Computed values

1. CuKTe (P63/mmc): HSE06 calculated minimum vertical gap between the valence and conduction bands 1.75 eV, calculated SOC-corrected band gap 1.56 eV
2. ordered MgTe0.8Se0.2 (R3m): HSE06+D3 calculated minimum vertical gap between the valence and conduction bands 2.45 eV, calculated SOC-corrected band gap 1.30 eV, ρ 5.02 g/cm³, formation energy with respect to competing phases 25 meV atom⁻¹